Crystal & Space group & Method & Bulk modulus B [GPa] \\
\hline
Ti$_{5}$Ta & P6/mmm, #191 & DFT-PBEsol & 134 \\
AlCrF$_{6}$ & R-3, #148 & DFT (r2SCAN) & 43 \\
MgPd$_{4}$ & I4/m, #87 & DFT (r2SCAN) & 151 \\
Nb$_{3}$V$_{9}$Au$_{6}$C$_{8}$ & P31m, #157 & DFT (r2SCAN) & 202 \\
Pb$_{2}$WO$_{5}$ & Cc, #9 & r²SCAN+rVV10 & 63 \\
MnFeTiSb$_{2}$(PO$_{4}$)$_{6}$ & P1, #1 & r²SCAN+U & 67 \\
ZnGaIO$_{6}$ & P321, #150 & r²SCAN+rVV10 & 166 \\
TiZnGa$_{14}$As$_{16}$ & R3m, #160 & DFT (r2SCAN) & 71 \\
Co$_{3}$OsIr$_{2}$ & Amm2, #38 & DFT (r2SCAN) & 281 \\
Ba4P2S & I-42d & r²SCAN+rVV10 & 37 \\
Mn16Ni47B & I4/mmm & DFT (r2SCAN) & 191 \\
Rb3(SH)2(SeH) & P21/m & r²SCAN+rVV10 & 15 \\